Computed values

Within DFT-r2SCAN, RhBi (Pnma) is found to have a real part of the dielectric function at 633 nm of 1.4 and an imaginary part of the dielectric constant at a wavelength of 633 nm of 20.
Within DFT-r2SCAN, Sn₂Sc₆B (Fm3̄m) is found to have a real part of the dielectric function at 633 nm of 6.6 and an imaginary part of the dielectric constant at a wavelength of 633 nm of 19.
Cs3NaPb4 (Cmcm) was studied in DFT-r2SCAN, where its energy offset between the first and second valence bands equals 0.00 eV.
SrPdP₂O₈ (C2/c) was studied in DFT-r2SCAN, where its shear modulus μ equals 45.4 GPa, its E-modulus equals 115 GPa, its lateral contraction ratio ν equals 0.26, its ρ equals 4.18 g/cm3, its bulk modulus equals 72.1 GPa and its universal anisotropy index A^U equals 0.87.
SrBi₆O₂₀P₄ (P1̄) was studied in r²SCAN shifted to the HSE06 gap, where its refractive index at 589 nm for light polarized at 31° to b equals 2.02, its n at 589 nm along the indicatrix axis 61° from the crystallographic c axis equals 2.07 and its n at 589 nm along the indicatrix axis 33° from the crystallographic c axis equals 2.07.
Within r²SCAN+rVV10, AlBiSe₂ (C2/c) is found to have a wavelength of the reflectance dip of 680 nm and a R at the reflectance dip of 33 %.
MnFe3 (P-6m2) was studied in DFT-r2SCAN, where its spectral reflectance R(λ) at 450 nm equals 54 %, its spectral reflectance R(λ) at 550 nm equals 55 %, its spectral reflectance R(λ) at 633 nm equals 55 % and its spectral reflectance R(λ) at 650 nm equals 55 %.
Within DFT-r2SCAN, USrNa₂S₄ (I4̄m2) is found to have a dNN(U–S) of 2.63 angstrom, a dNN(Na–S) of 2.85 angstrom and a dNN(Sr–S) of 2.88 angstrom.
FeMo₂V₃ (P4/mmm) was studied in DFT-r2SCAN, where its CIE 1976 lightness equals 82, its a* equals 0.00, its CIELAB b* equals 3 and its colour coordinate C* (CIELAB) equals 3.
TiK₆F₁₂ (R3̄) was studied in DFT-HSE06, where its largest unsigned sphere-projected magnetic moment among fluorine sites equals 0.34 Bohr magnetons.
Sr₂As (I4/mmm) was studied in r²SCAN+rVV10, where its number of interstitial electrons per formula unit equals 0.28.
Within DFT-r2SCAN, Sn₂In₂SrBa (P6₃/mmc) is found to have an intraband plasma frequency of 2.14 eV, a √⟨v_F²⟩ of 4.49 ×10⁵ m/s, a ρλ of 51.3 ×10⁻¹⁶ Ω m², a lowest Drude plasma frequency of 1.76 eV, a largest principal plasma frequency of 2.76 eV and an electrical resistivity times electron mean free path (ρ·λ) for transport along the best axis of 32.7 ×10⁻¹⁶ Ω m².
FrOCN (Ima2) was studied in DFT-r2SCAN, where its effective electron mass in the b direction equals 0.45 mₑ, its electron effective mass along c equals 0.46 mₑ and its electron effective mass along [100] equals 0.55 mₑ.
Within DFT-r2SCAN, Rh3IrPt2 (P4/mmm) is found to have a Rh 4d orbital occupancy per atom of 8.2, an occupied Rh 4d band centre relative to EF of -3.03 eV, an Ir 5d orbital occupancy per atom of 7.7, an occupied Ir 5d band centre relative to EF of -3.94 eV, a Pt 5d orbital occupancy per atom of 8.9 and an occupied Pt 5d band centre relative to EF of -3.77 eV.
Within DFT-r2SCAN, InMgSc₂C (P4/mmm) is found to have a shear modulus μ of 67.1 GPa, an E-modulus of 162 GPa, a lateral contraction ratio ν of 0.21, a ρ of 4.37 g/cm3, a bulk modulus of 90.8 GPa and a universal anisotropy index A^U of 0.10.
MnAg₂LaCl₈ (P1̄) was studied in DFT-HSE06, where its largest unsigned sphere-projected magnetic moment among manganese sites equals 3.77 Bohr magnetons.